Compound & Case & Functional & Remark & C 1s BE shift (ref. C bound to H and C in C2H2 gas) [eV] & Initial-state part of the C 1s shift (relative to C bonded to H and C in gaseous C2H2) [eV] & Final-state (screening) part of the C 1s shift (relative to C bonded to H and C in gaseous C2H2) [eV] \\
\hline
amorphous SiO2 with a surface OH density of 4.1 nm⁻² & C atom (in C2H2; bonded to H and C, and to O of the surface) of reacted C2H2 (inserted into a surface Si-O bond), surface coverage 0.69 nm⁻² & r²SCAN ΔSCF on r²SCAN+rVV10 geometries & not checked against measurements; one small patch, and a learned potential made the glass; the surface is metastable, as it has a lower form; other products may be lower & 1.19 & 2.78 & -1.59 \\